Computed values

We ran HSE06 on a defect pair of interstitial oxygen and interstitial oxygen in HfO2 (hafnium(IV) oxide) (space group Pca21) (minimum-energy configuration at every charge state) (remark: not checked against measurements) and found that its formation energy relative to the unstrained crystal at -1.5% hydrostatic volume strain, charge +2, Fermi energy at the valence band edge is 368 meV, its formation energy relative to the unstrained crystal at +1.5% hydrostatic volume strain, charge +2, Fermi energy at the valence band edge is -367 meV, its ΔE_form (-2% biaxial strain, (001) plane, q = +2, EF at VBM) is 599 meV, its ΔE_form (+2% biaxial strain, (001) plane, q = +2, EF at VBM) is -552 meV, its change in defect formation energy at -1% strain under uniaxial stress along [100], charge state +2, Fermi level at the VBM is 133 meV and its change in defect formation energy at +1% strain under uniaxial stress along [100], charge state +2, Fermi level at the VBM is -126 meV. When the gas-phase reaction ZrF3 → ZrF2 + F is calculated with RPBE//PBE0-D3(BJ) (remark: not checked against measurements; a ground state's spin is unsure), the heat of reaction, ΔH, at 298 K is 661.0 kJ/mol.